Simulation summary

* Mo4CrMn3 [P4/mmm], +3% (001) biaxial strain: LDA density of states within about 0.2 eV of the Fermi level 1.333 states/eV per atom, spin polarisation near the Fermi level 44.49 %, largest spin moment on one atom 1.508 μB
* BaSbAsO6 [P-31m]: mBJ (remark: doubtful) hole mass (harmonic mean over directions) 3.372 m_e
* C3H6N10O3 [P1], under 6 GPa: mBEEF (remark: doubtful) mean electron effective mass 4.78 electron masses
* CsRbLi2SnO4 [P-1]: MACE-MPA-0+D3(BJ) (machine-learned potential) volume 17.3 Å³ per atom
* Pb2CuReO6 [Fm-3m]: PET-OMat-S (machine-learned potential) (remark: without LO-TO splitting) highest zone-center phonon frequency 726 cm⁻¹
* MnPtAu2 [P4/mmm]: LDA (remark: not the ground state) volume 15.3 Å³ per atom
* triclinic CaGe2O5, -0.75% (001) biaxial strain: HSE06 longest distance from O to its first shell of neighbours 1.951 Å, strain normal to the (001) plane 0.466 %
* CFN [Imm2]: HSE06+D3 (remark: doubtful) mean electron effective mass 0.77 electron masses
* V6MnCo [Cmmm]: BEEF-vdW density of states within about 0.4 eV of the Fermi level 0.930 states/eV per atom
* InGa2Al4P7 [Imm2]: r²SCAN lattice constant a 3.904 Å, lattice constant b 3.907 Å, lattice constant c 38.74 Å, density 3.254 g/cm³, mean distance to the nearest neighbour 2.381 Å
* MgGa6Al [P4/mmm], at 2.5 GPa: HSE06 volume 17.3 Å³ per atom
* AlLu2TaO7 [Cmcm]: r²SCAN hole mass (harmonic mean over directions) 1.685 m_e
* Mg4Sn3Se5Te2 [R3m]: MS-PBEl calculated smallest direct gap 0.719 eV
* NiVSb2 [P63/mmc]: MACE-MPA-0 (machine-learned potential) elastic constant C44 61.62 GPa, Poisson's ratio (Hill average) 0.311, longitudinal speed of sound in a polycrystal 4.287 km/s, transverse speed of sound in a polycrystal 2.245 km/s, elastic Debye temperature 279.5 K
* Sr5PbS6 [P-31m]: r2SCAN0 calculated band gap 4.11 eV
* In3Ga2As2Sb3 [Cm]: PET-OMAD-S (machine-learned potential) elastic Debye temperature 217.5 K
* FePtNi14 [Amm2], -2.25% biaxial strain in the (100) plane, other dimensions held: PBEsol net magnetic moment 0.70 μB per atom
* orthorhombic perovskite calcium zirconate, biaxially strained by +2.4% in the (010) plane, cell otherwise fixed: PBEsol (remark: doubtful: two programs disagree under PBEsol) energy relative to the unstrained cell 17.09 meV/atom
* BaO [P63mc]: DD-RSH-CAM calculated smallest direct gap 4.953 eV [experiment: BaO (NaCl type, Fm-3m): smallest direct gap = 3.98 eV (single crystal, 2 K, direct gap at X point)]
* TaMoN2 [Pmm2], Pmm2 order with 17% unlike pairs: r²SCAN density of states within about 0.4 eV of the Fermi level 0.347 states/eV per atom
* Ga3SbAs2 [I-4m2]: PBEsol (remark: without LO-TO splitting) highest zone-center phonon frequency 248 cm⁻¹
* wurtzite-stannite copper cadmium germanium sulfide, +1% (010) biaxial strain: HSE06 calculated band gap 1.73 eV [experiment: unstrained Cu2CdGeS4 (orthorhombic, Pmn21): band gap = 2.05 eV]
* Cu2Sc2Se2TeS [P1]: r²SCAN mean electron effective mass 0.52 electron masses
* WAs [Pnma]: LDA density of states within about 0.2 eV of the Fermi level 0.461 states/eV per atom
* MgHg2Se3 [Cc]: r²SCAN transverse speed of sound in a polycrystal 1.521 km/s, elastic Debye temperature 167.2 K
* In3As2Sb [Immm], +2% (001) biaxial strain: r2SCAN+SOC density of states within about 0.2 eV of the Fermi level 0.543 states/eV per atom
* D022 TaPd3 [I4/mmm], uniaxially strained by +1.6% along [100]: r²SCAN density of states within about 0.2 eV of the Fermi level 0.346 states/eV per atom, mean Fermi velocity 5.492 10⁵ m/s, energy relative to the unstrained cell 1.883 meV/atom, uniaxial stress, positive in tension 2.468 GPa
* In3Ga2P5 [I-4m2]: HSE06 calculated smallest direct gap 1.686 eV
* CrRu2ZnN [P4/mmm]: LDA net magnetic moment 0.39 μB per atom
* Fe5Ge2 [Ibam]: HSE06 density of states within about 0.4 eV of the Fermi level 0.362 states/eV per atom, spin polarisation near the Fermi level -33.34 %, largest spin moment on one atom 2.927 μB
* Mg2SiO4 (magnesium orthosilicate) [C2/m]: HSE06 mean electron effective mass 0.37 electron masses
* AuCu2GaS4 [I-42m], biaxially strained by +2% in the (001) plane, cell otherwise fixed: AM05 density of states within about 0.2 eV of the Fermi level 0.667 states/eV per atom